Computed values

| compound | space group | case | theory | remark | result |
|---|---|---|---|---|---|
| the reaction AlH(CH3)2* → AlH(CH3)* + CH3* on Al-terminated Al3Ta(110) precovered with 8.6 CH3 per nm² | - | 1.4 nm² cell | harmonic transition-state theory on RPBE//rev-vdW-DF2 | an adsorbed state may be short-lived; the layer has a lower arrangement that the search missed; the surface itself rearranges; the layer rearranges into a higher form than its reference, and a lower one may exist; only an estimate, as no saddle converged; may be too fast, as any rise to the separated fragments isn't counted; a reactant or product has no intact minimum | log10(k$_1$/s⁻¹), forward step, T = 200 °C -9.1; log10(k$_1$/s⁻¹), forward step, T = 300 °C -5.9; log10(k$_1$/s⁻¹), forward step, T = 400 °C -3.6 |
| Al3Hf | I4/mmm | free-standing 1.41 nm thick (112) film, D022 structure, 6 atomic layers, 300 K, current along [11-1], by projection on atomic spheres | DFT-r2SCAN | - | relative contribution of atomic layer 1 from the top (aluminum and hafnium) to the ballistic conductance 24.8 %; relative contribution of atomic layer 2 from the top (aluminum and hafnium) to the ballistic conductance 12.9 %; relative contribution of atomic layer 3 from the top (aluminum and hafnium) to the ballistic conductance 12.3 % |
| O interstitial near the amorphous Al$_2$O$_3$/amorphous In$_3$GaZn$_2$O$_8$ interface | - | 1.5 Å into the amorphous Al2O3 from interface 2, bonded to 2 O at charge +2, bonded to 2 Al + 1 Ga at charge -2 | DFT-HSE06 | one site in one model; the glass itself may hold the carrier; not converged with the cell's size; its depth differs with its charge; this method missed its lab check | Fermi level above the amorphous In$_3$GaZn$_2$O$_8$ VBM at which charge states +2 and +1 have equal formation energy 0.42 eV; (+2/+1) charge transition level below the CBM of amorphous In$_3$GaZn$_2$O$_8$ 1.84 eV; Fermi level above the amorphous Al$_2$O$_3$ VBM at which charge states +2 and +1 have equal formation energy 0.86 eV; (+2/+1) charge transition level below the CBM of amorphous Al$_2$O$_3$ 4.58 eV |
| H$_3$PO$_4$-mediated hydrolytic cleavage of the Si–Si bond of the silicon model cluster SiF$_3$-SiH$_3$ in water | - | 3 further explicit waters, etchant at 1 mol/L, associative path | B3LYP-D4/C-PCM | this method missed its lab check | ΔG(lower → upper point) at T = 25 °C using the barrier-determining pair from ωB97M-V 125.3 kJ/mol |
| the reaction N2O* → NO* + N* on Ru(0001) precovered with 2.9 tmm per nm² | - | 1.02 nm² cell, tmm: trimethylenemethane | RPBE//rev-vdW-DF2 | - | reverse activation energy relative to the separately adsorbed products 2.25 eV; transition-state energy referenced to the vapour-phase reactant 0.68 eV; change in apparent activation energy relative to the clean surface, both measured from the gas phase 0.83 eV |
| monoclinic HfO$_2$($\bar{1}$11) with hydroxyl coverages of 2.3 OH/nm² (terminal) and 2.3 OH/nm² (bridging) | - | reaction O-H* + Ni(iPr-amd)2 → O-Ni(iPr-amd)* + HiPr-amd (first ligand exchange; iPr-amd = N,N'-diisopropylacetamidinato), 1.31 nm² cell | RPBE//r²SCAN+rVV10 | not checked against measurements; crowded by its periodic images | precursor-state adsorption energy before reaction (negative = bound) 1.75 eV |
| α-cristobalite SiO2(101) with 4.9 single silanols per nm² | - | band of the C-C stretch of CH3 bonded to C (one mode per cell) at the reacting site after the step O-MoCl4* + BEt3 → O-MoEtCl3* + BEt2Cl (earlier: MoCl5 binds at O-H and loses Cl as HCl), 1.6 nm² cell | DFT-PBEsol | such values missed their lab check in r2SCAN+rVV10; the product may have lower forms | harmonic vibrational wavenumber ν̃ 982 cm^-1 |
| reaction Cr(C$_6$H$_6$)(CO)$_3$(g) + e⁻ → Cr(C$_6$H$_6$)(CO)$_2$⁺(g) + CO(g) + 2e⁻ | - | - | ωB97M-V//ωB97X-D3(BJ) | not checked against measurements; far from the other functionals; the double hybrid and the other functionals disagree | 0 K thermochemical threshold energy 7.68 eV |
| amorphous In-Ga-Zn-O (In:Ga:Zn = 3:2:1) | - | O atom (bonded to 2 In and 1 Ga; 3.51 Å from the defect) at an O vacancy (charge +2; the missing O was bonded to 2 In, 1 Ga and 1 Zn; nearest metals In at 2.3 Å, In at 2.3 Å, Ga at 2.3 Å, Zn at 2.4 Å and Ga at 3.6 Å) | LAK on r²SCAN geometries | such values missed their lab check; a learned potential made the glass; includes a lasting rearrangement of the glass | ¹⁷O quadrupole coupling constant (C_Q) 4.42 MHz |
| monoclinic zirconium(IV) oxide | P2$_1$/c | vacancy-Si pair (V$_{\mathrm{Zr}}$–Si$_{\mathrm{Zr}}$), charge -4, C1 symmetry | RPBE at r²SCAN's lattice | - | average Si–O bond length over 2 bonds to the defect Si 1.594 Å |
| gaseous ZrCl4(NCMe) | - | name: (acetonitrile)tetrachlorozirconium | CCSD(T)//ωB97X-D3(BJ) | not checked against measurements; the ion may have a lower form | adiabatic EA (anion rearranges during geometry optimization) 1.36 eV |
| reaction between surface-bound Ta(CH$_3$)NCl$_2$ and one hydrogen adatom to give TaNCl$_2$ and CH$_4$, both adsorbed, on the N-terminated (10$\bar{1}$1) face of epsilon-phase TaN | - | - | rev-vdW-DF2 | this method puts whole depositions too far uphill | reaction energy for separately adsorbed reactants and products 0.29 eV |
| adsorbed CH$_2$C(CH$_2$)NH → adsorbed CH$_2$C(CH$_2$)N + adsorbed H on η2-CuAl(001) with Al/Cu termination, lattice axes labelled so that b < c < a | - | - | rev-vdW-DF2 | not checked against measurements | reaction energy for separately adsorbed reactants and products 0.37 eV |
| amorphous In-Ga-Zn-O (In:Ga:Zn = 4:1:1) | - | In atom (bonded to 5 O at 2.06 to 2.23 Å), defect-free, quenched sample 7 | DFT-r2SCAN | such values missed their lab check, which had only other elements; a learned potential made the glass | ¹¹⁵In nuclear quadrupole coupling constant (C_Q) 188 MHz; EFG tensor asymmetry 0.86 |
| amorphous ternary oxide containing indium and zinc in a mole ratio of 1 to 3 | - | O atom (bonded to 2 In and 2 Zn; 3.67 Å from the defect) at an O vacancy holding two H (charge +2; as one H on metal and a hydroxyl; the missing O was bonded to 3 In and 1 Zn; nearest metals Zn at 1.7 Å, In at 2.0 Å, In at 2.6 Å, In at 3.0 Å and In at 3.6 Å) | DFT-r2SCAN | such values missed their lab check; a learned potential made the glass | ¹⁷O quadrupole coupling constant (C_Q) 2.66 MHz; EFG tensor asymmetry 0.85 |
| (01$\bar{1}$2) InF$_3$ | - | ligand transfer F* + Al(C2H5)3 → C2H5* + AlF(C2H5)2, which hands C2H5 to a top In atom (originally bonded to 6 F), 1.17 nm² cell | r²SCAN+rVV10 | the saddle may be that of another motion | ΔZPE of activation from the adsorbed state -0.03 eV; ZPE correction to the transition-state energy (vs. separated reactants) 0.00 eV |
| W$_2$C (tungsten hemicarbide) | P$\bar{3}$1m | Au hopping between interstitial positions | DFT-r2SCAN | - | Bader charge of Au in the lowest-energy configuration -0.47 e; local magnetic moment on Au in the most stable configuration 0 Bohr magnetons; defect relaxation volume in the ground state 17.1 Å3; shortest Au–C interatomic distance in the most stable configuration 2.29 Å; shortest Au–W interatomic distance in the most stable configuration 2.55 Å |
| surface reaction Si$_2$H$_6$_ad → SiH$_3$SiH$_2$_ad + H_ad on Si-terminated MoSi$_2$(112) (tetragonal phase) in the presence of 16.9 coadsorbed F per nm² | - | 1.24 nm² cell | optB88-vdW//rev-vdW-DF2 | the same calculation in rev-vdW-DF2 missed its lab check on clean surfaces' barriers; the surface itself rearranges; the layer rearranges into a higher form than its reference, and a lower one may exist; the layer has a lower arrangement that the search missed; may include a further rebuilding of the surface | reverse activation energy relative to the separately adsorbed products 0.73 eV |
| gas-phase abstraction Rh(cod)Cp + F → Rh(cyclo[CH2CH2CHCHCH2CHCHCH])Cp + HF | - | cod: 1,5-cyclooctadiene | PBE0-D3(BJ)//ωB97X-D3(BJ) | the same calculation in ωB97M-V missed its lab check on transition metals' reaction enthalpies | H(products) − H(reactants) at 298 K -191.2 kJ/mol |
| amorphous In-Zn oxide (In:Zn = 2:1) | - | O atom (of a hydroxyl; neighbours In at 2.14 Å (which has 5 O), In at 2.24 Å (6 O); H at 0.992 Å; 0.99 Å from the defect) at two interstitial H from a split H2 (charge 0; as one H on metal and a hydroxyl; the metals nearest to either H are Zn at 1.6 Å, Zn at 1.7 Å, In at 2.6 Å, Zn at 2.6 Å and In at 2.6 Å) | LAK ΔSCF on r²SCAN geometries | a learned potential made the glass | ΔBE(O 1s) relative to the O mean in the defect-free film 1.32 eV |
| bare Ir(111) slab | - | Co atom (bonded to 6 C, and to 3 Ir of the surface) of intact adsorbed CoCp2, coverage 0.98 per nm² | r²SCAN ΔSCF on r²SCAN+rVV10 geometries | not checked against measurements; partly dissociated, with a bond stretched by over 18%; may be in another magnetic state; less sure for a transition metal in a compound | core-level Co 2p3/2 binding-energy shift (relative to Co bonded to 7 C in gaseous CoCp(CO)2, after adding the adsorbate-free surface's work function) -2.65 eV; initial-state part of the Co 2p3/2 shift (relative to Co bonded to 7 C in gaseous CoCp(CO)2, after adding the adsorbate-free surface's work function) 0.64 eV; final-state (screening) part of the Co 2p3/2 shift (relative to Co bonded to 7 C in gaseous CoCp(CO)2, after adding the adsorbate-free surface's work function) -3.29 eV |
| reaction SiH$_3$Cl* → SiH$_3$* + Cl* on Si-terminated tetragonal WSi$_2$(112) precovered with 4.8 CH$_3$ per nm² | - | 1.24 nm² cell | RPBE//rev-vdW-DF2 | the barrier may be too high, as the path starts above the reactants' lowest state; the surface itself rearranges; the layer rearranges into a higher form than its reference, and a lower one may exist; DFT didn't follow the whole path; it binds differently on the clean surface | change in apparent activation energy relative to the clean surface, both measured from the gas phase 1.94 eV |
| single-layer GaSe-structured AlTe atop a polar single layer of α-In$_2$Se$_3$-structured In$_2$S$_3$ | - | 1×1 on 1×1 cells, the polar layer strained to fit, the polar layer's dipole away from GaSe-type AlTe, which lies on its sixfold side | optB86b-vdW | not checked against measurements; rough, as the gap is nearly or fully closed; sensitive to the choice of valence shells | interlayer binding energy E$_b$ 22.51 meV/Å²; perpendicular distance between facing atomic planes of neighbouring layers 2.940 Å |
| interstitial F near the interface of amorphous HfO2 on amorphous In3GaZn2O8 | - | 0.6 Å into the amorphous HfO2 from interface 2, bonded to 1 Hf at charge +1, bonded to 2 Hf at charge -1 | DFT-HSE06 | one site in one model | M$_{tot}$ (spin) for charge state 0 1 Bohr magnetons; closest-neighbor bond length of the F atom, to Hf, charge state 0 2.068 Å; IAO partial charge on F (charge state 0) -0.52 e; max. Hirshfeld spin per atom (O, q = 0) 0.56 Bohr magnetons |
| amorphous ternary oxide containing indium and zinc in a mole ratio of 5 to 1 | - | O atom (bonded to 4 In; 2.87 Å from the defect) at an O vacancy holding one H (charge +1; as H on metal; the missing O was bonded to 1 In and 2 Zn; nearest metals Zn at 1.8 Å, Zn at 1.9 Å, In at 2.0 Å, In at 3.2 Å and In at 3.7 Å) | LAK on r²SCAN geometries | such values missed their lab check; a learned potential made the glass | ¹⁷O quadrupole coupling constant (C_Q) 2.08 MHz |
| O-site Cl in amorphous Ga-Zn mixed oxide ([Ga]:[Zn] = 1:1) | - | at an O site originally bonded to Ga at 1.86 Å, Ga at 1.87 Å, Zn at 1.93 Å, Fermi level at the conduction band minimum, against ½Cl2 and ½O2 | DD-PBE0 | a learned potential made the glass; not checked against measurements; one site in one model | energy of formation for charge state +1 2.37 eV |
| initially bare TiN(100), then modified (N replaced by 3 F: 2.8 per nm²) | - | recoil ejection of TiF4 from the surface, kick along the outward normal to the group TiF4 as a whole with ligands that it shared with its neighbours, which has 1 Ti-N and 4 F-Ti bonds to the surface and whose Ti lies 0.20 Å below the highest atom, 0.71 nm² cell at 0 K, one trajectory after a recoil of 9.062 eV | r²SCAN molecular dynamics | - | sphere-integrated magnetic moment on the TiF$_4$ fragment after 15.37 fs 0.70 Bohr magnetons; sphere-integrated magnetic moment on the TiF$_4$ fragment after 32.11 fs 0.46 Bohr magnetons; sphere-integrated magnetic moment on the TiF$_4$ fragment after 51.76 fs 0.32 Bohr magnetons; sphere-integrated magnetic moment on the TiF$_4$ fragment after 74.22 fs 0.55 Bohr magnetons; sphere-integrated magnetic moment on the TiF$_4$ fragment after 96.67 fs 0.44 Bohr magnetons; sphere-integrated magnetic moment on the TiF$_4$ fragment after 120.72 fs 0.40 Bohr magnetons |
| C6H5NH2 adsorbed on clean TaC(100) | - | coverage 0.78 per nm², intact | r²SCAN+rVV10 | - | surface deformation energy 0.10 eV; ΔE$_{def}$ of the adsorbate 0.05 eV; interaction energy between the distorted adsorbate and distorted surface -1.71 eV; adsorption energy contribution from nonlocal vdW correlation -0.58 eV |
| a-In$_2$O$_3$ | - | O atom (of those within 4 Å) whose 1s level changes most at interstitial H (charge -1) | r²SCAN ΔSCF | not checked against measurements; a learned potential made the glass; some sites aren't minima in HSE06; some sites include a lasting rearrangement of the glass; most sites probably have a lower form | 1σ spread of the O 1s core-level binding-energy shift over 28 sites 0.29 eV |
| B diffusion along the Σ3(111)[1$\bar{1}$0] symmetric tilt GB in fcc Rh | - | - | DFT-PBEsol | the same calculation in r2SCAN missed its lab check | activation energy for diffusion along [1$\bar{1}$0] (including any defect formation energy) 1.81 eV; activation energy for diffusion along [11$\bar{2}$] (including any defect formation energy) 1.81 eV; activation energy in the easiest direction minus the bulk value -0.50 eV; activation energy of the triple product sδD_gb minus that of bulk diffusion (easiest direction) -0.50 eV |
| bond cleavage in CH$_3$CH$_2$OH* yielding CH$_3$CHOH* and H* on the (110) facet of Mo after preadsorption of 2.3 C5H4Et per nm² | - | 1.75 nm² cell | harmonic transition-state theory on r²SCAN+rVV10//rev-vdW-DF2 | the same calculation in rev-vdW-DF2 missed its lab check on clean surfaces' barriers | log10(k$_1$/s⁻¹), forward step, T = 200 °C 4.3; log10(k$_1$/s⁻¹), forward step, T = 300 °C 5.5; log10(k$_1$/s⁻¹), forward step, T = 400 °C 6.4; log10 of the reverse reaction rate per site in s⁻¹ at unit coverages and 300 °C -0.3; log10 of the reactive sticking coefficient at 300 °C, neglecting site blocking by the layer -5.9 |
| gas-phase oxidative addition Rh(C$_2$H$_4$)(acac) + HF → RhH(C$_2$H$_4$)(acac)F | - | acac: acetylacetonate | ωB97X-D3(BJ) | a species has a lower, rearranged form | separation in the product of the fluorine and hydrogen atoms whose bond was cleaved 2.57 Å; F-H Mayer BO (cleaved bond, product) 0.00; distance between the newly bonded Rh and F atoms in the product 1.93 Å; Mayer bond order of the new Rh-F bond in the product 0.69; distance between the newly bonded Rh and H atoms in the product 1.48 Å; Mayer bond order of the new Rh-H bond in the product 0.95 |